Calculated properties

Q: What does optB88-vdW//r2SCAN+rVV10 give for the reaction O-H* + MoO2Br2 → O-MoOBr2(OH)* on amorphous Al2O3 surface bearing 7.2 OH groups per nm² (1.11 nm² supercell) (remark: r2SCAN+rVV10 missed its lab check on barriers; includes a surface proton's move; one patch of a glass that a learned potential made; the slab has a lower form)?
A: The Ea from the adsorbed state is 0.89 eV.

Q: What does r2SCAN+rVV10 give for the reaction imidazole → C3H3N2* + H* (by C-H scission, with the H going to the surface's N) on bare (100) face of TiN (1.16 nm² supercell) (remark: its electronic state is in doubt)?
A: The partial charge of the reacting Ti atom at the transition state from Bader analysis is 1.84 e, the partial charge of the reacting N atom at the transition state from Bader analysis is -1.73 e, the partial charge of the reacting C atom at the transition state from Bader analysis is 0.68 e and the partial charge of the reacting H atom at the transition state from Bader analysis is 0.35 e.

Q: What does RPBE + transition-state theory with r2SCAN vibrations give for an Al self-interstitial in AlLi [Fd-3m] (remark: the same calculation in r2SCAN missed its lab check on diffusion in compounds; its lowest form is Al on Li's site plus Li interstitial)?
A: The base-10 logarithm of the defect diffusivity in cm²/s at 300 °C is -4.0.

Task: estimate the DFT-HSE06 result for Ga-site Sb in α-Ga2O3 [R-3c] (remark: the host's gap may be too narrow).
Answer: (2+/0) thermodynamic transition level above the valence band edge 3.89 eV and (2+/0) thermodynamic transition level below the conduction band edge 0.75 eV

Q: What does LC-ωPBE-D3(BJ)/SMD//B3LYP-D4 give for the oxidation of the Ge–Si linkage in the SiGe model compound Ge(SiH3)2(OH)–SiH3 with AcOOH in H2O (extra explicit H2O: 3, etchant: 1 mol/L, reaction type: multistep oxidation) (remark: this method missed its lab check; the vibrations don't confirm a saddle)?
A: The first transition-state free energy referenced to the reactants at infinite separation (silicon–oxygen bond formation, 25 °C) is 73.3 kJ/mol.

Q: What does PBEsol on r2SCAN geometries give for Al diffusion via vacancies in Si2Ti [Fddd] (Si-site species + V_Si pair, cell setting a < b < c, chemical-potential range cut off by elemental precipitation or spontaneous vacancies, stability against other compounds not imposed) (remark: the same calculation in r2SCAN missed its lab check; diffusion in real samples may be far faster)?
A: The diffusion activation energy at the equilibrium vacancy concentration under Ti-rich conditions is 2.62 eV and the diffusion activation energy at the equilibrium vacancy concentration under Si-rich conditions is 3.63 eV.

Q: What does binary-encounter-Bethe (BEB) theory on Hartree-Fock orbitals with an ωB97M-V threshold give for gaseous SnF4(AsH3) (name: (arsine)tetrafluorotin) (remark: not checked against measurements)?
A: The 100 eV total electron ionisation (EI) cross-section is 10.4 Å², the 200 eV total electron ionisation (EI) cross-section is 9.08 Å², the 500 eV total electron ionisation (EI) cross-section is 5.77 Å² and the 1000 eV total electron ionisation (EI) cross-section is 3.61 Å².

Task: estimate the rev-vdW-DF2//r2SCAN+rVV10 result for the reaction O-SiMe2(NMe2)* + OH → O-SiMe2(OH)* + NMe2 (ligand's substitution by a radical; following O-H* + SiMe2(NMe2)2 → O-SiMe2(NMe2)* + HNMe2; the grafted Si is bonded to one O of the surface) on α-cristobalite SiO2(101) with 4.9 single silanols per nm² (1.63 nm² cell) (remark: not checked against measurements).
Answer: ΔE_rxn from the separated reactants to the separated products -1.58 eV

Q: What does rev-vdW-DF2 give for an ordered monolayer of the thiol C12H26S (R-SH → RS* + H*, R = dodecyl, H* on a surface anion) on clean (10-10) facet of GaN (areal density 2.43 nm⁻², 2-molecule supercell)?
A: The number of gauche defects in the chains is 0 per cell, the average number of molecule–surface bonds is 1 per molecule and the average length of the bonds between the molecule's sulfur and surface gallium is 2.29 angstrom.

Q: What does DFT-r2SCAN give for HfO2:Yb (6.25 cat%) in the monoclinic P21/c phase with compensating V_O on 1.56% of sites (cell and ions relaxed to zero stress, single Hf30Yb2O63 SQS cell)?
A: The ⟨ε^S⟩, static relative permittivity is 17.4, the lowest principal static dielectric constant at constant strain is 14.6, the middle principal static relative permittivity at fixed strain is 18.1 and the largest principal static εr at constant strain is 19.5.

Task: estimate the r2SCAN+rVV10//rev-vdW-DF2 result for the IrF4 adsorbate on Ir(211) (remark: the same calculation in rev-vdW-DF2 missed its lab check; some starts fell apart, so it may be short-lived).
Answer: E_ads (negative if bound) -3.53 eV and formation energy relative to Ir(s), HF(g) and H2(g) 1.09 eV

Task: estimate the DFT-r2SCAN result for an O atom (bonded to 3 Ga; 2.82 Å from the defect) at interstitial H (charge -1; as H on metal; nearest metals Zn at 1.6 Å, Ga at 2.2 Å, Ga at 2.4 Å, Ga at 2.9 Å and Ga at 3.0 Å) in amorphous Ga-Zn mixed oxide with a molar Ga-to-Zn ratio of 1:1 (remark: such values missed their lab check; a learned potential made the glass; usually not the lowest form at this charge).
Answer: electric quadrupole coupling constant C_Q of the O-17 nucleus 6.38 MHz and quadrupolar asymmetry 0.46

Task: estimate the optB88-vdW//rev-vdW-DF2 result for CH3CH2CH2CH3 adsorbed on Si-terminated NbSi2(10-12) (remark: the same calculation in rev-vdW-DF2 missed its lab check on binding energies).
Answer: harmonic-oscillator adsorption free energy at 10 Pa, 200 °C 0.61 eV, harmonic-oscillator adsorption free energy at 10 Pa, 300 °C 0.83 eV and harmonic-oscillator adsorption free energy at 10 Pa, 400 °C 1.05 eV

Task: estimate the RPBE//rev-vdW-DF2 result for the reaction Mo(CH2CHCH2)Cp(CO)2(g) + 3 CH3CH(CH3)OH(g) → Mo(s) + 3 CH3C(CH3)O(g) + 8/3 CH3CHCH2(g) + 2 CO(g) (remark: this method missed its lab check, putting depositions too far uphill).
Answer: electronic energy change of the reaction, ΔE 1.59 eV, reaction free energy ΔG(T = 200 °C, pi = 1 bar for each gas) -2.02 eV, reaction free energy ΔG(T = 300 °C, pi = 1 bar for each gas) -2.69 eV and reaction free energy ΔG(T = 400 °C, pi = 1 bar for each gas) -3.36 eV

Task: estimate the PBE0-D3(BJ)//ωB97X-D3(BJ) result for H⁻ production by DEA to gas-phase ZnH2 with ZnH as the neutral fragment (remark: not checked against measurements).
Answer: minimum energy thermochemically required for the reaction at 0 K 2.62 eV

Q: What does RPBE at r2SCAN's lattice give for the complex formed by Si-site Ti and Si-site C in beta-N4Si3 (charge state +1, C1 symmetry)?
A: The mean separation of the defect's carbon atom from 3 neighbouring nitrogen atoms is 1.381 angstrom.

Task: estimate the HSE06 ΔSCF on r2SCAN geometries result for an O atom (neighbours Ga at 1.89 Å (which has 4 O), Ga at 2.00 Å (3 O), In at 2.16 Å (5 O); 2.86 Å from the defect) at an O vacancy (charge 0; the missing O was bonded to 1 Ga and 2 Zn; nearest metals Ga at 1.4 Å, Zn at 1.6 Å, Zn at 2.4 Å, Zn at 3.2 Å and In at 3.5 Å) in amorphous InGaZnO4 with a low mass density of 5.24 g cm⁻³ (remark: not checked against measurements; a learned potential made the glass).
Answer: O 1s core-level binding energy shift relative to the O average in the defect-free film 0.04 eV

Task: estimate the ωB97M-V//ωB97X-D3(BJ) result for the gas-phase dissociative ionization e⁻ + WCp(CO)(NO) → W(CO)(NO)⁺ + Cp + 2 e⁻ (remark: not checked against measurements; the double hybrid and the other functionals disagree; a ground state's spin is unsure; spin-contaminated).
Answer: minimum energy thermochemically required for the reaction at 0 K 12.37 eV

Task: estimate the PBEsol (partly with r2SCAN force constants) + T-matrix and Boltzmann transport result for an interstitial Na atom in 3C-CSi [F-43m] (N_defect = 1e20 cm^-3, charge state +1, free-carrier scattering omitted) (remark: the same calculation in r2SCAN missed its lab check on dopants that give free carriers; the defect's scattering is probably a little low).
Answer: average phonon-defect relaxation rate 1/τ at 2 THz, force-constant change only 0.12 ns⁻¹, average phonon-defect relaxation rate 1/τ at 3 THz, force-constant change only 0.69 ns⁻¹, average phonon-defect relaxation rate 1/τ at 4 THz, force-constant change only 2.6 ns⁻¹, average phonon-defect relaxation rate 1/τ at 6 THz, force-constant change only 16 ns⁻¹, average phonon-defect relaxation rate 1/τ at 8 THz, force-constant change only 78 ns⁻¹ and average phonon-defect relaxation rate 1/τ at 12 THz, force-constant change only 190 ns⁻¹

Task: estimate the B2GP-PLYP-D3(BJ)//ωB97X-D3(BJ) result for gaseous SnH3I (name: trihydridoiodotin) (remark: not checked against measurements).
Answer: IE_v 9.45 eV, adiabatic ionization energy (AIE) 9.11 eV and adiabatic EA 0.85 eV

Q: What does HSE06 on r2SCAN geometries give for an O atom (bonded to 3 In and 1 Zn; 2.82 Å from the defect) at an O vacancy (charge +2; the missing O was bonded to 3 In; nearest metals In at 2.2 Å, In at 2.4 Å, In at 2.6 Å, In at 3.2 Å and Zn at 3.3 Å) in amorphous In-Zn mixed oxide with a molar In-to-Zn ratio of 2:1 (remark: such values missed their lab check; a learned potential made the glass; the sign means little, as η is near 1)?
A: The electric quadrupole coupling constant C_Q of the O-17 nucleus is -2.75 MHz.

Q: What does DFT-r2SCAN give for an O atom (bonded to 4 In; 2.89 Å from the defect) at an O vacancy holding one H (charge +1; as H on metal; the missing O was bonded to 2 In and 1 Zn; nearest metals In at 2.1 Å, In at 2.1 Å, Zn at 2.2 Å, In at 3.2 Å and Zn at 3.2 Å) in amorphous oxide with a metal composition of In:Ga:Zn = 5:1:3 (remark: such values missed their lab check; a learned potential made the glass)?
A: The electric quadrupole coupling constant C_Q of the O-17 nucleus is -2.57 MHz and the quadrupolar asymmetry is 0.86.

Q: What does DFT-HSE06 give for fluorine substituting for oxygen in amorphous indium gallium zinc oxide (In:Ga:Zn = 1:3:6) (host O site (original neighbors: Ga 1.83 Å, Zn 2.04 Å, In 2.13 Å), Fermi level: CBM, references: 1/2 F2, 1/2 O2) (remark: a learned potential made the glass; not checked against measurements; one site in one model)?
A: The formation energy of the defect in the +1 charge state is -0.56 eV and the formation energy of the defect in the -1 charge state is 0.31 eV.

Q: What does r2SCAN+rVV10 give for copper cluster (n = 6) on a bare monoclinic-phase ZrO2(-111) substrate (most stable of the structures adsorbed flat)?
A: The shortest intracluster Cu–Cu distance is 2.24 angstrom, the distance to the nearest surface O atom is 1.92 angstrom, the cluster net charge from Bader analysis is 0.32 e, the total Hirshfeld spin moment of the cluster is 0.0 μ_B and the cluster–substrate binding energy excluding the relaxation of the detached cluster (positive = bound) is 5.53 eV.

Task: estimate the r2SCAN+rVV10 result for the initially bare anatase TiO2(101) surface at an adsorbed HBr coverage of 1.7 nm⁻² (1.16 nm² surface cell).
Answer: ⟨q_Bader⟩, added H, CN_O = 1 0.63 e and average H–O bond length of added H bonded to 1 O 0.970 angstrom

Task: estimate the HSE06 (relaxed in HSE06) result for self-trapped holes (a peroxide at charge +2) in amorphous In-Zn oxide (In:Zn = 1:2) (mean over sites at the top of the valence band, Fermi level at the conduction band minimum, against the perfect film) (remark: a learned potential made the glass; not checked against measurements, and a related check on crystals missed).
Answer: formation energy of the defect in the +2 charge state 2.80 eV and formation energy of the defect in the +1 charge state 1.72 eV

Task: estimate the binary-encounter-Bethe (BEB) theory on Hartree-Fock orbitals with an ωB97M-V threshold result for gaseous Sb(vinyl)3 (name: trivinylantimony) (remark: not checked against measurements).
Answer: 10 eV total electron ionisation (EI) cross-section 0.417 Å², 12 eV total electron ionisation (EI) cross-section 1.70 Å², 15 eV total electron ionisation (EI) cross-section 4.13 Å², 20 eV total electron ionisation (EI) cross-section 8.22 Å², 30 eV total electron ionisation (EI) cross-section 14.1 Å² and 50 eV total electron ionisation (EI) cross-section 18.5 Å²

Task: estimate the DFT-PBEsol result for Al on the Cu site in theta-Al2Cu [I4/mcm] (remark: not checked against measurements).
Answer: P_min, lowest principal value of the elastic dipole tensor Pij (P > 0 for expansion) 5.0 eV, second-largest principal component of the elastic dipole tensor (positive if the defect expands the lattice) 5.0 eV and largest principal value of the elastic dipole tensor (positive for lattice expansion) 5.9 eV

Task: estimate the HSE06-D3(BJ)//r2SCAN+rVV10 result for the reaction MoO2Cl2 → MoO2Cl2(Cl)* (in which the surface's Si-Cl bond parts, with what it took from the surface in brackets) on Si(100)-(2×1), with one Cl on each dimer atom (1.18 nm² cell) (remark: r2SCAN+rVV10 missed its lab check on barriers).
Answer: Ea from the adsorbed state 0.53 eV and transition-state level, with the zero of energy at the separated reactants 0.12 eV

Q: What does rev-vdW-DF2 give for CCHCHCHCHC on the Ru/Si-terminated CsCl-type RuSi(110) surface (remark: this method missed its lab check)?
A: The ΔE_form (ref. CH4(g) and H2(g)) is 7.50 eV.

Task: estimate the DFT-r2SCAN result for a Hf self-interstitial in baddeleyite-type HfO2 (total magnetic moment 0 μB for q = +4 and 1 μB for q = +3) (remark: the host also self-traps holes; such energies were too low in their lab check).
Answer: vertical PL energy, valence band hole captured by the defect at q = +3 1.69 eV and vertical photoionization energy for hole emission from charge state +4 3.29 eV

Q: What does HSE06-D3(BJ)//r2SCAN+rVV10 give for the reaction Zr* + 4 F* + 2 HCOOH(g) → Zr vacancy + ZrF2(HCOO)2(g) + 2 HF(g) at a top Zr atom (originally bonded to 6 F) on β-ZrF4(100) surface (1.54 nm² surface cell) (remark: r2SCAN+rVV10 missed its lab check on which materials etch)?
A: The overall reaction energy, normalised to the number of atoms removed is 3.53 eV.